The reaction MoOCl4 → MoOCl3* + Cl* at a full inhibitor layer of aniline (bound by aniline → C6H6N* + ½ H2; 2.0 per nm²), less one molecule per cell, on bare (110) face of tungsten (1.48 nm² supercell) was studied in optB88-vdW//r²SCAN+rVV10 (remark: not checked against measurements), where its transition-state energy (relative to the separated reactants) equals -6.03 eV, its activation barrier (from the adsorbed state) equals 0.15 eV and its reaction energy (from the separated reactants to the adsorbed products) equals -6.58 eV.
The reaction O-H* + Ru(acac)2(CO)2 → O-Ru(acac)(CO)2* + Hacac (Ru(acac)2(CO)2 = bis(acetylacetonato)dicarbonylruthenium) at a full inhibitor layer of (dimethylamino)trimethylsilane (bound by SiMe3(NMe2) + H* → SiC3H9* + C2H7N; 2.8 per nm²) on amorphous SiO2 with 4.1 OH per nm² (1.45 nm² cell) was studied in HSE06-D3(BJ)//r²SCAN+rVV10 (remark: not checked against measurements; from a constrained structure, not a true saddle; one patch of a glass that a learned potential made; the slab has a lower form), where its transition-state energy (relative to the separated reactants) equals 3.39 eV, its activation barrier (from the adsorbed state) equals 4.28 eV and its shift of the transition-state energy by the inhibitor (inhibited less uninhibited surface, each at its best site) equals 3.79 eV.
Within HSE06-D3(BJ)//r²SCAN+rVV10, the reaction O-H* + Hf(NMe2)4 → O-Hf(NMe2)3* + HNMe2 (Hf(NMe2)4 = tetrakis(dimethylamido)hafnium) at a full inhibitor layer of (dimethylamino)trimethylsilane (bound by SiMe3(NMe2) + H* → SiC3H9* + C2H7N; 2.0 per nm²), less one molecule per cell, on beta-Si3N4 (0001) with 6.0 OH and 6.0 NH groups per nm² (1.50 nm² supercell) (remark: not checked against measurements; from a constrained structure, not a true saddle; the slab has a lower form) is found to have a transition-state energy (relative to the separated reactants) of -1.21 eV, an activation barrier (from the adsorbed state) of 0.15 eV and a shift of the transition-state energy by the inhibitor (inhibited less uninhibited surface, each at its best site) of -0.20 eV.
Within ωB97M-V//r²SCAN+rVV10, the reaction O-H* + Ru(tmm)(CO)3 → O-Ru(CO)3(tmm·H)* (Ru(tmm)(CO)3 = tricarbonyl(trimethylenemethane)ruthenium) at a full inhibitor layer of ethanol (bound by EtOH + OH* → C2H5O* + H2O; 5.9 per nm²), less one molecule per cell, on amorphous HfO2 with 6.7 OH per nm² (1.19 nm² cell) (remark: not checked against measurements; from a constrained structure, not a true saddle; one patch of a glass that a learned potential made) is found to have a transition-state energy (relative to the separated reactants) of 1.80 eV, an activation barrier (from the adsorbed state) of 2.55 eV and a shift of the transition-state energy by the inhibitor (inhibited less uninhibited surface, each at its best site) of 1.24 eV.
The reaction Ta(NMe2)5 → Ta(NMe2)4* + NMe2* (Ta(NMe2)5 = pentakis(dimethylamido)tantalum) at a full inhibitor layer of aniline (bound by aniline → C6H6N* + ½ H2; 1.9 per nm²) on bare (0001) face of ruthenium (1.57 nm² supercell) was studied in optB88-vdW//r²SCAN+rVV10 (remark: not checked against measurements), where its transition-state energy (relative to the separated reactants) equals 0.86 eV, its activation barrier (from the adsorbed state) equals 2.09 eV and its shift of the transition-state energy by the inhibitor (inhibited less uninhibited surface, each at its best site) equals 2.41 eV.
The reaction AlMe3 → AlMe2* + Me* (AlMe3 = trimethylaluminium) at a full inhibitor layer of bis(dimethylamino)dimethylsilane (bound by SiMe2(NMe2)2 + H* → SiC4H12N* + C2H7N; 1.8 per nm²) on amorphous Al2O3 with 7.2 OH per nm² (1.11 nm² cell) was studied in r²SCAN+rVV10 (remark: not checked against measurements; from a constrained structure, not a true saddle; one patch of a glass that a learned potential made; the slab has a lower form; the true top may be higher), where its transition-state energy (relative to the separated reactants) equals -0.24 eV, its activation barrier (from the adsorbed state) equals 1.46 eV and its shift of the transition-state energy by the inhibitor (inhibited less uninhibited surface, each at its best site) equals 1.06 eV.